{"compound": "Hf4N15Sc8ZnZr2", "space_group": "C2/m", "method": "r2SCAN", "volume [Å³ per atom]": 11}
{"compound": "AsB2O6Rb", "space_group": "I-42d", "method": "HSE06", "calculated band-gap energy [eV]": 6.0}